r2SCAN run on Sc3S4 (Cmmm) finished: magnetization M = 0.00 μ_B/atom